Formula	Space group	Case	Theory	Remark	Result
amorphous InGaZnO4 with 6.9 OH per nm²	-	band of the Ga-O stretch of OH bonded to Ga (mixed with the bend of OH bonded to two Zn; the lower in wavenumber of 2 such; one mode per cell), 1.2 nm² cell	DFT (PBEsol)	such values missed their lab check in r2SCAN+rVV10; one small patch, and a learned potential made the glass	harmonic frequency ω 634 cm-1
Al3Nb	I4/mmm	Al on Nb's site paired with one Nb vacancy, D022 structure	RPBE	the same calculation in r2SCAN missed its lab check on diffusion in compounds	migration barrier in the basal plane 4.39 eV; activation energy for diffusion in the basal plane (formation + migration), stoichiometric crystal at 300 °C 8.48 eV; migration energy in the basal plane, referenced to the lowest-energy metastable state on the migration path 4.23 eV; migration barrier along c 5.30 eV; c-axis diffusion activation energy Q, E_f + Em, stoichiometric composition at 300 °C 9.38 eV; migration barrier along the c axis relative to the lowest metastable state on the path 5.03 eV
gaseous WCp(CO)(NO)⁻	-	anion of: carbonyl(cyclopentadienyl)(nitrosyl)tungsten	ωB97M-V//ωB97X-D3(BJ)	-	ground-state multiplicity 2
elementary step CH2C(O)CC(C)O* + * → CHC(O)CC(C)O* + H* on Mo(321)	-	-	harmonic transition-state theory on r2SCAN+rVV10//rev-vdW-DF2	the same calculation in rev-vdW-DF2 missed its lab check on barriers	decadic logarithm of the forward rate coefficient in s⁻¹ at 200 °C 10.0; decadic logarithm of the forward rate coefficient in s⁻¹ at 300 °C 10.6; decadic logarithm of the forward rate coefficient in s⁻¹ at 400 °C 11.0; common logarithm of the rate constant of the back reaction in s⁻¹ per site, at 300 °C and unit coverages 3.9
Ru(CO)4 on O/Ru(0001) at an O precoverage of 7.9 atoms/nm²	-	cell cross-section 1.02 nm^2	rev-vdW-DF2	this method missed its lab check on clean surfaces	E_ads (negative if bound) -2.74 eV
Si-Ge bond-breaking step in wet etching of SiGe (modeled by the SiH(GeH3)F-GeH3 cluster) by liquid water	-	associative pathway in pure water, 3 extra explicit H2O	LC-ωPBE-D3(BJ)/SMD//B3LYP-D4	this method missed its lab check; ωB97M-V's barriers for Ge and SiGe are far above those from measured etch rates	Gibbs free energy barrier at 25 °C (largest rise from the reactants or any preceding minimum) 88.6 kJ/mol; per-bond log10 TST rate (rate in s⁻¹) in water alone at T = 25 °C -2.7
HBr adsorbate on the (110) face of fluorinated rutile TiO2, 5.2 terminal F/nm² and 5.2 bridging F/nm²	-	intact molecule, surface coverage 0.87 nm^-2	RPBE-D3//r2SCAN+rVV10	not checked against measurements; depends on the slab's thickness; the surface is metastable, as it has a lower form	adsorption energy E_ads (negative = exothermic) -0.21 eV
amorphous indium gallium oxide with an atomic In:Ga ratio of 1:1	-	O atom (bonded to 4 In; 3.06 Å from the defect) at an O vacancy (charge 0; the missing O was bonded to 1 In and 2 Ga; nearest metals Ga at 1.6 Å, In at 1.6 Å, Ga at 2.7 Å, Ga at 3.0 Å and In at 3.2 Å)	r2SCAN meta-GGA	such values missed their lab check; a learned potential made the glass	¹⁷O quadrupole coupling constant (C_Q) 1.51 MHz; ηQ 0.49
formation of the TiFCl⁺/F⁻ ion pair in electron collisions with free TiF2Cl molecules	-	-	ωB97M-V//ωB97X-D3(BJ)	not checked against measurements	thermochemical onset at 0 K 10.81 eV
Si	-	Ge_i center, spin-polarized, total moment 0 μB at charge state 0 and 1 μB at charge state -1	DD-r2SCAN	such values missed their lab check	vertical defect-to-conduction-band transition energy, initial charge -1 0.14 eV; vertical optical emission energy, defect to valence band, charge -1 before capture 1.01 eV; E_opt (vertical), hole photoionization to the valence band from charge 0 1.13 eV
amorphous SiO2 with a methylated surface, used as a model of SiOCH, having 2.8 Si-CH3 and 1.4 OH per square nanometer	-	reaction O-H* + SiMe3Cl → O-SiMe3* + HCl (SiMe3Cl = chlorotrimethylsilane), simulation cell cross-section 1.45 nm²	r2SCAN+rVV10	one patch of a glass that a learned potential made; the slab may have a lower form	newly formed Si-O bond length in the product 1.66 Å
B20 CoSi	-	Sc_Co center	r2SCAN meta-GGA	not checked against measurements	P_min, lowest principal value of the elastic dipole tensor Pij (P > 0 for expansion) 19.5 eV; middle principal value of the elastic dipole tensor Pij (positive = expands the crystal) 19.5 eV; largest principal value of the elastic dipole tensor (positive for lattice expansion) 24.9 eV